Simulation summary

cubic BAs [F-43m], Sc on B's site, net spin 1 μB at charge +1 and 0 μB at charge 0 / r2SCAN (remark: it has rearranged away from the named sites; one charge would lose its carrier to a band; this method missed its lab check) / transition level above valence band (+1/0) -0.06 eV / transition level below conduction band (+1/0) 1.44 eV
α-quartz SiO$_{2}$, potassium–carbon defect pair ($\mathrm{K_{i}}$–$\mathrm{C_{O}}$), spin magnetic moments of 1 and 2 μB in charge states +2 and +1, respectively, metastable in charge state +1 / HSE06 (remark: it has rearranged away from the named sites) / transition level above valence band (+2/+1) 1.76 eV / transition level below conduction band (+2/+1) 6.06 eV
Si$_{2}$CN$_{4}$ [Aea2, orthorhombic], tantalum at an interstitial site ($\mathrm{Ta_{i}}$) / DD-RSH-CAM (remark: a lower state may be missing; spin-orbit coupling matters here, and is left out; less sure for a partly filled d or f shell; the carriers may be the host's own; a charge may not be stable; this method missed its lab check) / transition level above valence band (-1/-3) 6.45 eV / transition level below conduction band (-1/-3) 1.01 eV
YAG (Y3Al5O12) [Ia-3d], Nb on Al's site, on the 16a site with 6 O neighbours at a mean 1.92 Å / HSE06 (remark: less sure for a partly filled d or f shell; a charge may not be stable; the carriers may be the host's own; the host's gap may be too narrow) / transition level above valence band (-1/-2) 6.21 eV / transition level below conduction band (-1/-2) 0.07 eV
cubic Y$_{2}$O$_{3}$ [Ia-3, cubic], hafnium incorporated on the yttrium sublattice ($\mathrm{Hf_{Y}}$), Y site surrounded by 6 O atoms averaging 2.28 Å away, m$_{tot}$(q = +1) = 0 μB, m$_{tot}$(q = 0) = 1 μB, q = +1 not in its ground-state configuration / HISS (remark: this method missed its lab check) / transition level above valence band (+1/0) 5.86 eV / transition level below conduction band (+1/0) 0.56 eV